formula & symmetry & functional & remark & energy of mixing from PbCd3TeSSe2 and PbMg3TeSSe2 in the Cm structure [meV/atom] \\
\hline
PbMgCd2TeSSe2 & P1 & DFT-HSE06 & doubtful: it includes the strain energy of another functional's geometry & -0.207 \\